Computed values

r2SCAN+rVV10 gives P63/mmc Zr(0001) on P63mc AlN(0001)B, fit 4 (remark: this method failed a lab check: work of separation) a work of separation of 4.58 J/m².
r2SCAN+rVV10 gives a NaH(100)/Ba3GeO(010) stack a work of separation of 0.442 J/m², a shortest distance across of 2.34 Å and an interface dipole of 0.162 eV.
r2SCAN+rVV10 predicts that a ZnF2(100)/Zr3N4(101) stack has a work of separation of 2.04 J/m², a shortest distance across of 1.91 Å and an interface dipole of 1.19 eV.
r2SCAN+rVV10 gives a SrSe(100)/ScPdSb(100) stack a work of separation of 1.28 J/m², a shortest distance across of 2.81 Å and an interface dipole of -1.74 eV.
r2SCAN+rVV10 predicts that a ZnSe(100)/Cu2CdGeSe4(001) stack has a work of separation of 0.999 J/m², a shortest distance across of 2.38 Å and an interface dipole of 0.627 eV.
r2SCAN+rVV10 predicts that a Cu(110)/Pt2Ge(10-10) stack has a work of separation of 3.18 J/m², a shortest distance across of 2.29 Å and a contact potential of -0.548 eV.
r2SCAN+rVV10 gives a CaSnF6(01-12)/ZnSe(110) stack a work of separation of 0.419 J/m², a shortest distance across of 2.12 Å and an interface dipole of -0.815 eV.
r2SCAN+rVV10 gives a ZrH2(112)/GaF3(01-12) stack (remark: this method failed a lab check: work of separation) a work of separation of 1.64 J/m².
r2SCAN+rVV10 gives a CuAlS2(110)/SrBi2O4(100) stack a work of separation of 0.741 J/m², a shortest distance across of 1.78 Å and an interface dipole of 2.75 eV.
r2SCAN+rVV10 gives a Ba2MgWO6(100)/Ba3TiS5(001) stack a work of separation of 1.72 J/m², a shortest distance across of 2.43 Å and an interface dipole of -0.530 eV.
r2SCAN+rVV10 gives a CaF2(110)/CuAlS2(110) stack a work of separation of 1.07 J/m², a shortest distance across of 1.75 Å and an interface dipole of -2.54 eV.
r2SCAN+rVV10 predicts that Fm-3m SrCl2(111) on P63/mmc MoSe2(0001) has a work of separation of 0.202 J/m², a shortest distance across of 3.34 Å and an interface dipole of 0.0858 eV.